First-principles data

At the r2SCAN with spin-orbit coupling level, Cs2AgAuCl6 [#139] shows an E_g (r2SCAN+SOC) of 0.49 eV.

According to r2SCAN with spin-orbit coupling, SrCa2N2 [#164] has an E_g (r2SCAN+SOC) of 2.13 eV.